Calculated properties

Formula; Symmetry; Case; Method; ⁶⁹Ga nuclear quadrupole coupling eQV_zz/h [MHz]; Site spin magnetisation (Voronoi-cell integration) [electrons]
wurtzite GaN; P6_3mc, No. 186; Li–Si defect pair (Li_{Ga}–Si_{Ga}), charge 0, spin 1/2, about Cs symmetry, nucleus: Ga with 4 N at 1.95 Å, 4.37 Å from the atom with the most spin, mean of 2 alike; PBEsol on HSE06 geometries; 2.37; 0.001